r²SCAN gives RbPbH2 (space group C2) an average volume per atom of 30.3 A^3/atom.
r²SCAN predicts that AgZn3InO5 (space group P1, no. 1) (remark: without LO-TO splitting) has a highest Γ-point phonon frequency of 597 1/cm.